{"formula": "Ba₃Ru₂O₆(O₂)₃", "sg": "C2/m", "xc": "DFT (r2SCAN)", "calculated band gap [eV]": 0.14}
{"formula": "CsMg₄SbTe₃", "sg": "P-3m1", "xc": "hybrid DFT (HSE06)", "calculated band gap [eV]": 1.71}
{"formula": "Bi14O20(SO4)", "sg": "Cm", "xc": "hybrid DFT (HSE06)", "calculated band gap [eV]": 4.04}
{"formula": "Hf2TeI2", "sg": "R3m", "xc": "rev-vdW-DF2", "calculated band gap [eV]": 0.00}